Task: estimate the r²SCAN result for interstitial O at the metastable form of the coincidence interface of Si-terminated NiSi2(111) with N-terminated TiN(111) (1 solute per 0.88 nm², 7:12 surface unit cell match, twist angle 10.9°, TiN strain -2.8% and -2.8%) (remark: not checked against measurements; an idealized interface, with no sites tried inside the TiN; the clean interface may be only metastable; the fracture surfaces are metastable; a lower, rearranged form on a fracture surface isn't counted; the conductor would break within itself first).
Answer: EFS^seg, bulk NiSi₂ interstitial site to NiSi₂ fracture surface (negative if bound) -2.89 eV